First-principles data

DFT-r2SCAN run on tin niobate(001) slab in C2/c, 5.6 Å film (remark: doubtful: the cells may differ in a second way, such as a distortion that only some of them made, so their differences needn't come from the stated change) finished: ionization energy = 7.2 eV
TASK run on GaAl4N5 in I-4, (100) surface, 13.9 Å film finished: ionization energy = 5.7 eV
DFT-PBEsol run on NaGeP(112̄0) slab in P6₃mc, 3.6 Å film finished: ionization energy = 3.7 eV
HSE12s run on Na₆OTe₂(101̄0) slab in P3̄m1, 17.6 Å film finished: ionization energy = 4.9 eV
HSEsol run on K₄CsH₅(110) slab in C2/m, 11.5 Å film finished: ionization energy = 3.9 eV
GAM run on ZnKP(112̄0) slab in P6₃/mmc, 10.1 Å film finished: ionization energy = 3.9 eV
DFT-r2SCAN run on Ti₂ScKO₆(001) slab in C2/c, 5.9 Å film finished: ionization energy = 6.1 eV
DFT-PBEsol run on PdGd₂BaO₅(101) slab in P4/mbm, 8.7 Å film finished: ionization energy = 4.1 eV
DFT-HSE06 run on BiCa₄Te₂I(100) slab in I4/mmm, 6.3 Å film finished: ionization energy = 4.7 eV
DFT-r2SCAN run on InScN2 in Pmc21, (010) surface, 6.1 Å film finished: ionization energy = 5.4 eV
SCAN+rVV10 run on MoGaO₄F(100) slab in P4/nmm, 13.6 Å film finished: ionization energy = 8.4 eV
TM run on IrAsTe in P21/c, (001) surface, 12.4 Å film finished: ionization energy = 4.8 eV
DFT-PBEsol run on OsRuTe₄(110) slab in P2/m, 12.8 Å film finished: ionization energy = 4.6 eV
DFT-PBEsol run on lithium oxide(110) slab in P4₂/mnm, 9.1 Å film finished: ionization energy = 3.2 eV
DFT-PBEsol run on MgBaO₂(100) slab in P4/nmm, 11.8 Å film finished: ionization energy = 4.1 eV
DFT-PBEsol run on Zn₂SnCs₂Te₄(010) slab in C2/m, 4.5 Å film finished: ionization energy = 4.2 eV
DFT-r2SCAN run on Ag₃PTe₄(110) slab in Pmn2₁, 11.3 Å film finished: ionization energy = 5.1 eV
DFT-r2SCAN run on Zn₂SnCdTe₄(100) slab in I4̄, 13.0 Å film (remark: doubtful: the cells may differ in a second way, such as a distortion that only some of them made, so their differences needn't come from the stated change) finished: ionization energy = 5.1 eV
r²SCAN+D3(BJ) run on HgTeSe2 in C2/m, sheet, 1 layer finished: ionization energy = 5.7 eV
DFT-HSE06 run on Ga₅As₄Sb(100) slab in I4̄m2, 8.1 Å film finished: ionization energy = 5.1 eV
DFT-HSE06 run on lead telluride, thin film exposing the (112̄0) face, about 11 Å thick finished: ionization energy = 4.4 eV
r²SCAN+D3(BJ) run on CuC₃NH₄I in P1̄, isolated sheet, 1 layer finished: ionization energy = 4.5 eV
HISS+SOC run on PdLi₂I₆ in P3̄1m, isolated sheet, 2 layers finished: ionization energy = 6.5 eV
r²SCAN+D3(BJ) run on Mo2SSeTe2 in Cm, sheet, 1 layer (remark: doubtful) finished: ionization energy = 5.3 eV